Simulation summary

With r2SCAN (on a learned potential's structures, which DFT didn't relax again where its forces were small, with any size correction from that potential's own relaxations), we obtain for sigma-phase AlTa2 (ion: Ta, by: vacancy, directions: 1) (remark: here with no correction for the supercell's size) a V_Ta hopping barrier E_mig for the easiest percolating pathway of 1.04 eV.